PBEsol gives Ge7S5Se2 (space group No. 166) an enthalpy of formation of -0.26 eV per atom.
HSE06 gives TlSbSe2 (space group No. 166) (remark: doubtful: it includes the strain energy of another functional's geometry) an enthalpy of formation of -0.34 eV per atom.
PBEsol predicts that Nb2Ru5Al (space group Pmmm) has an enthalpy of formation of -0.25 eV per atom.
MACE-MPA-0 (machine-learned potential) predicts that Ba2ZnAl (space group No. 44) has an enthalpy of formation of -0.13 eV per atom.
AM05 gives PtNi8CuSn2 (space group No. 156) (remark: doubtful: it includes the strain energy of another functional's geometry) an enthalpy of formation of -0.08 eV per atom.
PBEsol gives Y3CoGaS7 (space group No. 173) an enthalpy of formation of -1.55 eV per atom.
HSE06 predicts that Ta4GaB (space group No. 124) (remark: doubtful: it includes the strain energy of another functional's geometry) has an enthalpy of formation of -0.54 eV per atom.
TPSS gives Hg2Cd2S3Te (space group No. 99) an enthalpy of formation of -0.22 eV per atom.
PET-OMat-S (machine-learned potential) predicts that Ru8Ga (space group No. 139) has an enthalpy of formation of 0.05 eV per atom.
PBEsol gives K3CeP2S8 (space group P21/c) an enthalpy of formation of -1.07 eV per atom.
PET-OMat-S (machine-learned potential) predicts that Rh2FeSe6 (space group No. 12) has an enthalpy of formation of -0.38 eV per atom.
r2SCAN predicts that ScAgNiGa (space group No. 186) has an enthalpy of formation of -0.42 eV per atom.